Computed values

Compound	System	Method	Remark	Energy of the equally strained crystal that it was cut from relative to the bulk monoclinic (P21/c) phase without strain [meV per cation]
a free-standing (101) film of 8 cation layers cut from polar orthorhombic (Pca21) ZrO2	polar axis c, at -1.5% biaxial strain, bare	r²SCAN+rVV10	not checked against measurements	53.3